{"compound": "reaction Ru(cymene)(tmm)* + O* → Ru(cyclo[C(C(CH3)2)CHCHC(CH3)CHCH])(tmm)* + OH* on Ru(0001) precovered with 5.0 O per nm²", "system": "1.59 nm² cell, cymene: p-cymene, tmm: trimethylenemethane", "method": "rev-vdW-DF2", "C-H bond length in the transition state (breaking bond) [Å]": 1.56, "H-O bond length in the transition state (forming bond) [Å]": 1.08, "abs(ν_imag) at the TS, rigid slab [1/cm]": 207, "net Bader charge on the adsorbate in the activated complex [e]": -0.18, "zero-point energy correction to the forward activation energy [eV]": -0.13}